Simulation summary

Calculations on a surface Hf atom (bonded to 5 O, and to 2 O of the adsorbate; 0.9 Å below the adsorbate-free surface's top heavy atom; one of 2 alike) beside reacted O3 (split into O2 (on Hf) and O (on Hf and O)) on pristine monoclinic HfO2(001) (coverage 0.95 per nm²) with r2SCAN ΔSCF on r2SCAN+rVV10 geometries (remark: its lab check passed, but had no case like this; the surface is metastable, as it has a lower form; other products may be lower; less sure for a transition metal in a compound) yield a ΔBE(Hf 4f7/2) vs. the substrate peak of 0.06 eV, an initial-state contribution to the Hf 4f7/2 core-level shift relative to the substrate peak of -0.06 eV and a ΔBE_final(Hf 4f7/2) vs. substrate peak of 0.12 eV.